Simulation summary

Crystal & Symmetry & Theory & Result \\
\hline
Rb2YCl5 & Pnma & r²SCAN+rVV10 & nearest neighbours (Y–Cl) 2.65 Å; nearest neighbours (Rb–Cl) 3.21 Å \\
hexagonal Sc$_3$IrGa$_5$ & P$\bar{6}$2m & r²SCAN & electrons per atom (filled shells, Ga 4p) 2.4; band centre from the Fermi level (filled shells, Ga 4p) -3.08 eV \\
BiGaGeO5 & C2/c & r²SCAN & density 7.33 g/cm³ \\
tetragonal SrPd$_2$GaAs & P4/nmm & r²SCAN & electrons per atom (filled shells, Pd 4d) 9.3; band centre from the Fermi level (filled shells, Pd 4d) -3.32 eV; electrons per atom (filled shells, Ga 4s) 1.3; band centre from the Fermi level (filled shells, Ga 4s) -6.36 eV; electrons per atom (filled shells, Ga 4p) 2.2; band centre from the Fermi level (filled shells, Ga 4p) -2.85 eV \\